First-principles data

At the HSE06 level, SrMgTi2SnO8 in Cm (remark: without LO-TO splitting) shows a highest zone-center phonon frequency of 711 cm⁻¹.

According to MACE-MPA-0 (machine-learned potential), SnZn4SSe4 in R3m (remark: without LO-TO splitting) has a highest zone-center phonon frequency of 282 cm⁻¹.

At the PBEsol level, Ga3AlAsSb3 in Pmm2 ((100) in-plane biaxial strain of +2.4%, no out-of-plane cell relaxation) (remark: without LO-TO splitting) shows a highest zone-center phonon frequency of 312 cm⁻¹.

At the PBEsol level, Ga6N2P2SbAs in P1 (lattice fixed to that of Al6N2P2SbAs) (remark: without LO-TO splitting) shows a highest zone-center phonon frequency of 596 cm⁻¹.

According to r2SCAN+D3(BJ)-ATM, BeInAlTeSe3 in P1 (remark: without LO-TO splitting) has a highest zone-center phonon frequency of 469 cm⁻¹.

At the HSE06 level, Rb2MgO2 in Ibam (remark: without LO-TO splitting) shows a highest zone-center phonon frequency of 539 cm⁻¹.

According to rVV10, TlHI2 in C2/c (remark: without LO-TO splitting) has a highest zone-center phonon frequency of 645 cm⁻¹.

According to EAM (force field), TaPt in P4/mmm (remark: doubtful: it relaxed to a cell whose proportions differ from the given one's by over 8%; without LO-TO splitting) has a highest zone-center phonon frequency of 136 cm⁻¹.

At the r²SCAN level, LiNbO3-type zinc metatitanate in R3c (remark: without LO-TO splitting) shows a highest zone-center phonon frequency of 783 cm⁻¹.

According to SG4, Fr2RbH3 in I4/mmm (remark: without LO-TO splitting) has a highest zone-center phonon frequency of 618 cm⁻¹.

According to PBEsol, YCoNiB2 in I-4m2 (remark: without LO-TO splitting) has a highest zone-center phonon frequency of 564 cm⁻¹.

At the HSE06 level, Au7Si in Fm-3m (remark: without LO-TO splitting) shows a highest zone-center phonon frequency of 152 cm⁻¹.

According to PBEsol, BeCd4S4Se in R3m (remark: without LO-TO splitting) has a highest zone-center phonon frequency of 594 cm⁻¹.

At the r²SCAN level, PbTa2O6 in P4/mmm (+2.25% uniaxial strain along [001]) (remark: without LO-TO splitting) shows a highest zone-center phonon frequency of 833 cm⁻¹.

At the HSE06 level, ordered Mg0.8Zn0.2S in I4/m (remark: without LO-TO splitting) shows a highest zone-center phonon frequency of 298 cm⁻¹.

According to LDA, GaS (gallium monosulfide) in Fmm2 (remark: without LO-TO splitting) has a highest zone-center phonon frequency of 370 cm⁻¹. Measurements on GaS (β, P63/mmc) find a highest zone-centre phonon of 360.6 cm⁻¹ (single crystal, 298 K, A1g, highest Raman-active mode, Raman scattering).